Q: What does a relaxation time of 10 fs in r2SCAN with spin-orbit coupling give for ordered ZrBr0.5Cl0.5 (R3m, #160) (temperature: 900, doping: 20)?
A: The maximum n-type power factor at 900 K (τ = 10 fs) is 33.2 μW/(cm K²).